Simulation summary

When SmCuZnAs2 (P3m1, No. 156) is calculated with HSE06 (remark: 4f levels left out), the calculated band gap is 0.28 eV.
We ran r2SCAN on CsLuSn2O6 (Cmcm) and found that its density is 5.40 g/cm³, its energy above competing phases is 56 meV/atom and its cohesive energy is 5.15 eV/atom.
We ran r2SCAN on RbScH2O (P4/mmm, No. 123) and found that its density is 3.39 g/cm³.
When Sr2CaMgSn2 (P-4m2) is calculated with r2SCAN, the magnetic moment is 0.00 μB per atom.
We ran r2SCAN on KCu2As (P4/nmm, No. 129) and found that its formation energy is -0.25 eV per atom.
When KAgBr2 (R-3m, No. 166) is calculated with r2SCAN, the static dielectric constant is 7.8.
When Ag3AuI4 (P-43m) is calculated with r2SCAN+rVV10, the density is 6.25 g/cm³, the energy above competing phases is 74 meV/atom and the cohesive energy is 2.53 eV/atom.
When titanium monosulphide (TiS) (P6_3/mmc, No. 194) is calculated with r2SCAN+rVV10, the magnetic moment is 0.00 μB per atom.